Simulation summary

Calculations on gamma-MnO2 in C2/m, no. 12 with r2SCAN+U yield an average partial charge on manganese by Bader partitioning of 2.04 e and an average partial charge on oxygen by Bader partitioning of -1.02 e.
Calculations on cubic Au3Y in Pm-3n, no. 223 with r2SCAN meta-GGA yield an average partial charge on yttrium by Bader partitioning of 1.84 e and an average partial charge on gold by Bader partitioning of -0.61 e.
Calculations on tetragonal BaCoGe2Ni in I-4m2, no. 119 with r2SCAN meta-GGA yield an average partial charge on barium by Bader partitioning of 1.29 e, an average partial charge on cobalt by Bader partitioning of -0.08 e, an average partial charge on nickel by Bader partitioning of -0.27 e and an average partial charge on germanium by Bader partitioning of -0.47 e.
Calculations on CrZn8 in I4/mmm with r2SCAN meta-GGA yield an average partial charge on chromium by Bader partitioning of 0.57 e and an average partial charge on zinc by Bader partitioning of -0.07 e.
Calculations on tetragonal AgMoZn2 in P4/mmm, no. 123 with r2SCAN meta-GGA yield an average partial charge on molybdenum by Bader partitioning of 0.14 e, an average partial charge on silver by Bader partitioning of -0.21 e and an average partial charge on zinc by Bader partitioning of 0.04 e.
Calculations on hexagonal Hf7Ni3 in P63mc, no. 186 with r2SCAN meta-GGA yield an average partial charge on hafnium by Bader partitioning of 0.93 e and an average partial charge on nickel by Bader partitioning of -2.18 e.
With r2SCAN meta-GGA, we obtain for tetragonal MgNSc2Zr in P4/mmm, no. 123 an average partial charge on scandium by Bader partitioning of 1.18 e, an average partial charge on magnesium by Bader partitioning of 0.82 e, an average partial charge on zirconium by Bader partitioning of -1.05 e and an average partial charge on nitrogen by Bader partitioning of -2.14 e.
With r2SCAN meta-GGA, we obtain for Ca8Ir2Pt in Cm an average partial charge on calcium by Bader partitioning of 1.15 e, an average partial charge on iridium by Bader partitioning of -3.29 e and an average partial charge on platinum by Bader partitioning of -2.62 e.
Calculations on monoclinic K2Ni2PuS4 in C2/m, no. 12 with r2SCAN meta-GGA yield an average partial charge on potassium by Bader partitioning of 0.81 e, an average partial charge on nickel by Bader partitioning of 0.52 e, an average partial charge on plutonium by Bader partitioning of 1.79 e and an average partial charge on sulfur by Bader partitioning of -1.12 e.
With r2SCAN+rVV10, we obtain for orthorhombic AsBa4 in Fdd2, no. 43 an average partial charge on barium by Bader partitioning of 0.53 e and an average partial charge on arsenic by Bader partitioning of -1.99 e.
Calculations on hexagonal In3RuSi2Y3 in P-62m, no. 189 with r2SCAN meta-GGA yield an average partial charge on yttrium by Bader partitioning of 1.63 e, an average partial charge on ruthenium by Bader partitioning of -1.38 e, an average partial charge on indium by Bader partitioning of -0.10 e and an average partial charge on silicon by Bader partitioning of -1.61 e.
With r2SCAN+rVV10, we obtain for monoclinic Cl8NaSn2Y in P2/m, no. 10 an average partial charge on sodium by Bader partitioning of 0.89 e, an average partial charge on yttrium by Bader partitioning of 2.19 e, an average partial charge on tin by Bader partitioning of 1.37 e and an average partial charge on chlorine by Bader partitioning of -0.73 e.
With r2SCAN meta-GGA, we obtain for rhombohedral Ca7Sr6 in R-3m, no. 166 an average partial charge on strontium by Bader partitioning of 0.72 e.
Calculations on orthorhombic Ag2BaPd in Cmcm, no. 63 with r2SCAN meta-GGA yield an average partial charge on barium by Bader partitioning of 1.26 e, an average partial charge on palladium by Bader partitioning of -0.58 e and an average partial charge on silver by Bader partitioning of -0.34 e.
With r2SCAN meta-GGA, we obtain for VFeCo2 in R-3m an average partial charge on vanadium by Bader partitioning of 1.03 e, an average partial charge on iron by Bader partitioning of -0.17 e and an average partial charge on cobalt by Bader partitioning of -0.43 e.
With r2SCAN meta-GGA, we obtain for tetragonal Ga2Ni9V in P4/mmm, no. 123 an average partial charge on vanadium by Bader partitioning of 1.17 e, an average partial charge on nickel by Bader partitioning of -0.23 e and an average partial charge on gallium by Bader partitioning of 0.45 e.
Calculations on tetragonal As3Pt4Sr2 in I-4m2, no. 119 with r2SCAN meta-GGA yield an average partial charge on strontium by Bader partitioning of 1.45 e, an average partial charge on platinum by Bader partitioning of -0.63 e and an average partial charge on arsenic by Bader partitioning of -0.13 e.
With r2SCAN meta-GGA, we obtain for hexagonal Ir3WY2 in P63/mmc, no. 194 an average partial charge on yttrium by Bader partitioning of 1.68 e, an average partial charge on tungsten by Bader partitioning of 0.56 e and an average partial charge on iridium by Bader partitioning of -1.31 e.
With r2SCAN+rVV10, we obtain for C2H6N8O4 in P-1 an average partial charge on carbon by Bader partitioning of 0.99 e, an average partial charge on hydrogen by Bader partitioning of 0.33 e, an average partial charge on oxygen by Bader partitioning of -0.51 e and an average partial charge on nitrogen by Bader partitioning of -0.24 e.
Calculations on tetragonal CaPt4Si2 in P42/mnm, no. 136 with r2SCAN meta-GGA yield an average partial charge on calcium by Bader partitioning of 1.43 e, an average partial charge on platinum by Bader partitioning of -0.90 e and an average partial charge on silicon by Bader partitioning of 1.09 e.
With r2SCAN meta-GGA, we obtain for monoclinic Cl2ErO3RbSe in P21/c, no. 14 an average partial charge on rubidium by Bader partitioning of 0.89 e, an average partial charge on erbium by Bader partitioning of 2.24 e, an average partial charge on selenium by Bader partitioning of 2.10 e, an average partial charge on chlorine by Bader partitioning of -0.79 e and an average partial charge on oxygen by Bader partitioning of -1.22 e.
Calculations on tetragonal Al4Ca2Ga3Ge in P-4m2, no. 115 with r2SCAN meta-GGA yield an average partial charge on calcium by Bader partitioning of 1.40 e, an average partial charge on gallium by Bader partitioning of -1.92 e, an average partial charge on aluminum by Bader partitioning of 1.15 e and an average partial charge on germanium by Bader partitioning of -1.64 e.
With r2SCAN meta-GGA, we obtain for trigonal LaNi2P2Sr in P-3m1, no. 164 an average partial charge on strontium by Bader partitioning of 1.39 e, an average partial charge on lanthanum by Bader partitioning of 1.57 e, an average partial charge on nickel by Bader partitioning of -0.27 e and an average partial charge on phosphorus by Bader partitioning of -1.21 e.
With r2SCAN meta-GGA, we obtain for tetragonal B2Ru5TaZr2 in P4/mbm, no. 127 an average partial charge on zirconium by Bader partitioning of 1.72 e, an average partial charge on tantalum by Bader partitioning of 1.25 e, an average partial charge on ruthenium by Bader partitioning of -0.79 e and an average partial charge on boron by Bader partitioning of -0.36 e.
With r2SCAN+rVV10, we obtain for Sr2PdGa in R3m an average partial charge on strontium by Bader partitioning of 1.01 e, an average partial charge on palladium by Bader partitioning of -1.40 e and an average partial charge on gallium by Bader partitioning of -0.63 e.
With r2SCAN+U+rVV10, we obtain for Hg3MnBr8 in R-3m an average partial charge on mercury by Bader partitioning of 0.77 e, an average partial charge on manganese by Bader partitioning of 1.36 e and an average partial charge on bromine by Bader partitioning of -0.46 e.
Calculations on monoclinic Ca8RhSn2 in C2/m, no. 12 with r2SCAN meta-GGA yield an average partial charge on calcium by Bader partitioning of 1.19 e, an average partial charge on rhodium by Bader partitioning of -4.05 e and an average partial charge on tin by Bader partitioning of -2.74 e.
With r2SCAN meta-GGA, we obtain for monoclinic In2MnS6Ti2 in C2/m, no. 12 an average partial charge on manganese by Bader partitioning of 1.29 e, an average partial charge on indium by Bader partitioning of 0.80 e, an average partial charge on titanium by Bader partitioning of 1.84 e and an average partial charge on sulfur by Bader partitioning of -1.10 e.
Calculations on PbFCl-type EuOCl in P4/nmm with r2SCAN meta-GGA yield an average partial charge on europium by Bader partitioning of 2.05 e, an average partial charge on oxygen by Bader partitioning of -1.27 e and an average partial charge on chlorine by Bader partitioning of -0.78 e.
With r2SCAN meta-GGA, we obtain for TaNbNiP in P21/m an average partial charge on tantalum by Bader partitioning of 1.18 e, an average partial charge on niobium by Bader partitioning of 1.12 e, an average partial charge on nickel by Bader partitioning of -0.94 e and an average partial charge on phosphorus by Bader partitioning of -1.36 e.
Calculations on tetragonal Ga3InPd12 in P4/mmm, no. 123 with r2SCAN meta-GGA yield an average partial charge on palladium by Bader partitioning of -0.25 e, an average partial charge on indium by Bader partitioning of 0.85 e and an average partial charge on gallium by Bader partitioning of 0.70 e.
Calculations on Mg3AgGa in C2/m with r2SCAN meta-GGA yield an average partial charge on magnesium by Bader partitioning of 1.44 e, an average partial charge on silver by Bader partitioning of -2.19 e and an average partial charge on gallium by Bader partitioning of -2.13 e.